surface step CH2* + O* → CH* + OH* on the (100) face of iridium by harmonic transition-state theory on optB88-vdW//rev-vdW-DF2 (remark: the same calculation in rev-vdW-DF2 missed its lab check on barriers; a lower minimum lies just before the saddle) → log10 of the forward rate constant in s⁻¹ (200 °C, per site at unit coverages) 7.7, log10 of the forward rate constant in s⁻¹ (300 °C, per site at unit coverages) 8.5, log10 of the forward rate constant in s⁻¹ (400 °C, per site at unit coverages) 9.1
surface reaction CH3CH(CH3)OH(ads) → CH3CH(CH3)O(ads) + H(ads) on Cp-covered Ru(0001) (1.9 Cp nm⁻²), simulation cell of 1.59 nm² in the surface plane by harmonic transition-state theory on optB88-vdW//rev-vdW-DF2 (remark: the same calculation in rev-vdW-DF2 missed its lab check on clean surfaces' barriers; may be too fast, as any rise to the separated fragments isn't counted) → log10 of the forward rate constant in s⁻¹ (200 °C) 8.9, log10 of the forward rate constant in s⁻¹ (300 °C) 9.6, log10 of the forward rate constant in s⁻¹ (400 °C) 10.1